Calculated properties

compound, space group, system, method, remark, result
ruthenium monoaluminide, Pm3̄m, "Ru lattice sites left vacant at random, 2.8 per 100 lattice sites, or 6% of the Ru sites", PBEsol, -, "g(EF), electronic density of states per atom at the Fermi level 0.79 states/(eV atom)"
VSi2, P6222, "free-standing 0.35 nm thick (10-10) film, 5 atomic layers, both faces Si-terminated and cut 0.64 Å above the next Si layer", PBEsol on rescaled r2SCAN geometries, functionals differ widely on its moments, "g(EF), electronic density of states per atom at the Fermi level 0.550 states/(eV atom)"
zirconium disilicide, Cmcm, "Zr lattice sites left vacant at random, 5.9 per 100 lattice sites, or 18% of the Zr sites", LDA on PBEsol geometries, -, "g(EF), electronic density of states per atom at the Fermi level 0.29 states/(eV atom)"
copper, Fm3̄m, "free-standing (100) nanofilm (thickness 5.01 nm), 28 atomic layers", RPBE on rescaled r2SCAN geometries, -, "g(EF), electronic density of states per atom at the Fermi level 0.311 states/(eV atom)"
elemental ruthenium, P6₃/mmc, "free-standing (112̄0) nanofilm (thickness 0.95 nm), 7 atomic layers", RPBE on rescaled r2SCAN geometries, functionals differ widely on its moments, "g(EF), electronic density of states per atom at the Fermi level 1.24 states/(eV atom)"
tungsten silicide, I4/mmm, "B randomly substituted for Si, 5.8 per 100 lattice sites, or 9% of the Si sites", r2SCAN on PBEsol geometries, -, "g(EF), electronic density of states per atom at the Fermi level 0.26 states/(eV atom)"
moly disilicide, I4/mmm, "free-standing (110) nanofilm (thickness 1.36 nm), 6 atomic layers", r2SCAN, -, "g(EF), electronic density of states per atom at the Fermi level 0.264 states/(eV atom)"
PtAl, P2₁3, "unsupported nanowire of diameter 0.87 nm with its axis along [100], made, 20 atoms per repeat, as Al10Pt10", PBEsol on rescaled r2SCAN geometries, -, "g(EF), electronic density of states per atom at the Fermi level 0.304 states/(eV atom)"
columbium, Im3̄m, "free-standing (110) nanofilm (thickness 1.88 nm), 8 atomic layers", PBEsol + non-self-consistent spin-orbit coupling on rescaled r2SCAN geometries, -, "g(EF), electronic density of states per atom at the Fermi level 1.32 states/(eV atom)"
TiN, Fm-3m, "free-standing 0.57 nm diameter [110] nanowire, 8 atoms per repeat, as Ti4N4", PBEsol on rescaled r2SCAN geometries, -, "N(EF) (with broadening, EF within the gap) 0.187 states/(eV atom)"
Mo₃Al, Pm3̄n, "site-exchange disorder, long-range order parameter 0.89, where 1 is ordered and 0 random", r2SCAN on PBEsol geometries, -, "g(EF), electronic density of states per atom at the Fermi level 0.46 states/(eV atom); E − E_perfect per atom 0.054 eV/atom"
Ta, Im-3m, "free-standing 1.87 nm thick (110) film, 8 atomic layers", RPBE on rescaled r2SCAN geometries, -, "g(EF), electronic density of states per atom at the Fermi level 1.34 states/(eV atom)"